First-principles data

Calculations on HCl-modified AlN(0001) (1.0 HCl adsorbed per nm², top Al initially 75% NH2-capped and 25% NH3-capped) (periodic surface cell, 1.00 nm² in area) with HSE06//r2SCAN+rVV10 (remark: a rebuilt layer, which a real surface needn't reach; the polar slab has an unscreened field) yield a shift of the vacuum level from the unmodified surface (against the potential deep in the slab) of 0.75 eV. With RPBE//r2SCAN+rVV10, we obtain for Ge(111), each top Ge atom capped by one H, after adsorption of 6.4 H nm⁻² (periodic surface cell, 1.25 nm² in area) (remark: a rebuilt layer, which a real surface needn't reach; r2SCAN+rVV10 missed its lab check on level shifts) a shift of the vacuum level from the unmodified surface (against the potential deep in the slab) of 0.01 eV.